First-principles data

Calculations on yttrium aluminum garnet (Y3Al5O12) with derived from HSE06, and from the study of self-trapping (r²SCAN, with the carrier's self-interaction removed), with any spin-orbit correction yield a theoretical separation of the self-trapped hole level from the CBM (any SOC correction included in the gap) of 4.18 eV.
Calculations on Ce2(CN2)3 [C2/m] with r²SCAN+rVV10 yield a density of 4.21 g cm⁻³, an energy relative to the most stable decomposition products of -82 meV per atom and an energy of cohesion of 6.41 eV per atom.
Calculations on the scandium rhodium telluride ScRhTe [F-43m] with DD-r²SCANH with spin-orbit coupling yield a bandgap difference (lowest direct − fundamental, DD-r2SCANH) of 0.00 eV.
With r2SCAN, we obtain for a (112)-oriented surface of zinc gallium oxide Zn3GaO4 [I-42m] a ΔE_ads of undissociated NH3 at the r²SCAN level of -1.09 eV.